Computed values

Within PW91, rhombohedral AgTlGe₂O₆ [R3̄] (remark: doubtful) is found to have a hole mass (harmonic mean over directions) of 2.319 m_e. Within GFN1-xTB (tight binding), monoclinic GeSi₂N₄ [Pm] (4.5 GPa) is found to have a hole mass (harmonic mean over directions) of 2.006 m_e.